Calculated properties

monoclinic W$_{3}$Y$_{2}$Cs$_{2}$O$_{13}$ (C2/c) by r2SCAN meta-GGA => static ε$_{r}$ 6.8
monoclinic AuCuSe$_{4}$ (P2$_{1}$/m) by r2SCAN meta-GGA => static ε$_{r}$ 17.8